First-principles data

Task: estimate the rev-vdW-DF2 result for IrF6* on Si-terminated IrSi(011) (b < a < c) at a preadsorbed I coverage of 7.6 nm⁻² (1.57 nm² of surface per periodic cell) (remark: this method missed its lab check on clean surfaces; the layer rearranges into a higher form than its reference, and a lower one may exist; it may split as it lands).
Answer: change in adsorption energy from the clean surface (positive if weaker) 1.93 eV

Task: estimate the RPBE//rev-vdW-DF2 result for Si3H8* on NiSi2(111) (Si-terminated) with 15.6 Ni per nm² pre-adsorbed (1.15 nm² of surface per periodic cell) (remark: the same calculation in rev-vdW-DF2 missed its lab check on clean surfaces; an adsorbate has partly split; it may split as it lands; it binds differently on the clean surface).
Answer: change in adsorption energy from the clean surface (positive if weaker) -2.08 eV

Q: What does RPBE//rev-vdW-DF2 give for HCHO adsorbed on Mo(110) precovered with 1.7 PhEt per nm² (1.75 nm² cell, PhEt: ethylbenzene) (remark: the same calculation in rev-vdW-DF2 missed its lab check on clean surfaces; the search may have missed a lower arrangement of the layer; the clean surface's cell may differ in width)?
A: The change in adsorption energy from the clean surface (positive if weaker) is 0.15 eV.

Q: What does rev-vdW-DF2 give for RhCl(CO)2 adsorbed on Si-terminated MnP-type RhSi(011) (axes b < a < c) precovered with 7.6 I per nm² (1.58 nm² cell) (remark: this method missed its lab check on clean surfaces; it may split as it lands; it binds differently on the clean surface)?
A: The change in adsorption energy from the clean surface (positive if weaker) is 2.22 eV.

Task: estimate the r²SCAN+rVV10//rev-vdW-DF2 result for SiH3SiHSiH3 adsorbed on the N(CH3)2-precovered Si-terminated TaSi2(10-12) surface (3.9 N(CH3)2/nm²) (1.53 nm² of surface per periodic cell) (remark: the same calculation in rev-vdW-DF2 missed its lab check on clean surfaces; the layer rearranges into a higher form than its reference, and a lower one may exist; an adsorbed state may be short-lived; an adsorbate has partly split).
Answer: change in adsorption energy from the clean surface (positive if weaker) 0.78 eV

Task: estimate the rev-vdW-DF2 result for atomic O adsorbed on Ir(111) precovered with 1.9 (Cp) per nm² (1.61 nm² cell) (remark: this method missed its lab check on clean surfaces; the layer has a lower arrangement that the search missed; the clean surface's cell may differ in width).
Answer: change in adsorption energy from the clean surface (positive if weaker) 0.00 eV

Q: What does RPBE//rev-vdW-DF2 give for Ru(acac)3 adsorbed on Zn-precovered Ru(0001) (15.7 Zn/nm²) (1.59 nm² cell, acac: acetylacetonate) (remark: the same calculation in rev-vdW-DF2 missed its lab check on clean surfaces; it binds differently on the clean surface)?
A: The change in adsorption energy from the clean surface (positive if weaker) is -0.77 eV.

Q: What does RPBE//rev-vdW-DF2 give for Rh(CH2CHCH) adsorbed on Al/Rh-terminated RhAl(110) precovered with 11.9 Al per nm² (1.01 nm² cell) (remark: the same calculation in rev-vdW-DF2 missed its lab check on clean surfaces; it binds differently on the clean surface)?
A: The change in adsorption energy from the clean surface (positive if weaker) is -2.40 eV.